At the collision-limit rate theory on PW6B95-D3(BJ)//ωB97X-D3(BJ) level, Hf(OH)F<sub>3</sub> + H<sub>2</sub>O → Hf(OH)<sub>2</sub>F<sub>2</sub> + HF (gas-phase protonolysis) (remark: the same calculation in ωB97M-V missed its lab check on rates; no saddle was found, and the real rate may be far lower) shows a log10 of an upper limit on the rate constant (cm³ molecule⁻¹ s⁻¹) at 100 °C in the high-pressure limit of -15.4, a log10 of an upper limit on the rate constant (cm³ molecule⁻¹ s⁻¹) at 200 °C in the high-pressure limit of -14.0, a log10 of an upper limit on the rate constant (cm³ molecule⁻¹ s⁻¹) at 300 °C in the high-pressure limit of -13.0 and a log10 of an upper limit on the rate constant (cm³ molecule⁻¹ s⁻¹) at 400 °C in the high-pressure limit of -12.3. At the r2SCAN with semicore states level, an O atom (bonded to 4 In at 2.12 to 2.38 Å) in a-InZnO (In:Zn = 5:1) (melt-quench model no. 6, without defects) (remark: such values missed their lab check; a learned potential made the glass) shows an oxygen-17 quadrupolar coupling C_Q of -2.07 MHz.